crystal	case	functional	remark	ΔE$_{B}$(O 1s, initial state) with respect to the pristine-film O average [eV]	initial-state O 1s core-level binding energy shift relative to the same atom in the defect-free structure [eV]
amorphous InGaZnO$_{4}$ with a low mass density of 5.24 g cm⁻³	O atom (bonded to 3 In and 1 Zn; 3.45 Å from the defect) at interstitial H (charge -1; as a hydroxyl; nearest metals Ga at 2.6 Å, In at 2.7 Å, In at 2.7 Å, In at 2.9 Å and Zn at 3.0 Å)	r²SCAN	not checked against measurements; a learned potential made the glass; metals trap two of the electrons, and in HSE06 such forms are almost never as stable as charge +1; includes a lasting rearrangement of the glass; without the cell's charged background, about 0.2 eV higher per unit of positive charge; with the core hole its sign may differ	0.12	-0.11